AM05 gives strontium orthogermanate in P21/m (remark: doubtful: it includes the strain energy of another functional's geometry) a ΔH_f of -2.51 eV atom⁻¹.
OFR2 predicts that Fe substituting for W in ZrNbW4 in F-43m (1 in 16) (remark: doubtful: it includes the strain energy of another functional's geometry) has a ΔE_sub of 0.45 eV.
r2SCAN predicts that a neutral Mn-on-Ni antisite (site 2 of 5) in VMnNi14 in P4/mmm (32-atom cell) (remark: doubtful) has a D(E) averaged from about 0.4 eV below to about 0.4 eV above E_F of 0.926 states/eV per atom, a spin polarization near E_F of -51.91 %, a net spin magnetization integrated over the cell of 24.92 μ_B and a largest local spin magnetic moment μ_spin of 3.711 μ_B.
LDA gives a (110) film of Cs2TlMnCl6 (about 8 Å thick (on the ordered crystal's own axes), with F for the outermost Cl) a total magnetic moment per atom of 0.40 μB per atom.